Computed values

[r2SCAN] monoclinic Al₂W₃Mo₂Ta [C2], under biaxial strain of -1.5% in the (001) plane: cell parameter a = 6.951 Å, b-axis length = 6.952 Å, unit-cell parameter c = 5.058 Å, density = 13.29 g/cm^3, mean nearest-neighbour distance = 2.546 Å, shortest Mo nearest-neighbour distance = 2.455 Å
[LDA] ZnPd2In [Fm-3m]: formation energy per atom = -0.5 eV per atom